NbSnS2Se2 [C2/m], 2D form, layer number N = 1 / DFT-LDA / E_vac − EF 5.74 eV
SnPt4S10 [C2/m], neutral S-site vacancy (site 4 of 5), relative to the pure elements, supercell of 30 atoms / rVV10 / formation enthalpy 2.05 eV
Co2PtCu5 [Cmmm], Mn substitutional on Co (next to 2 Co and 10 Cu), 1 out of 8 / PET-OMat-S (machine-learned potential) / energy of substitution -0.51 eV
LiSc2NbN4 [Fmm2] / HSE / theoretical maximum gap around the Fermi energy 1.620 eV / theoretical gap between the highest occupied and lowest unoccupied levels 1.620 eV